DFT results

GGA-PBE predicts that tetragonal CsCu2S2(001) surface (I4/mmm, tetragonal) has a surface formation energy of 0.22 J/m2.

r²SCAN gives orthorhombic TiNbSi3Sb (Pmmn, orthorhombic) a net magnetization of 0.00 Bohr magnetons per atom.

r²SCAN gives TlPbLaF6 (Cmcm) a ρ of 6.80 g/cm³, a formation energy ΔE_cp relative to the most competing phases of 36 meV atom⁻¹ and an E_coh per atom of 4.81 eV atom⁻¹.

r²SCAN predicts that rhombohedral La3Fe2H13 (R-3m, rhombohedral) has a mean atomic volume of 11.8 Å³/atom.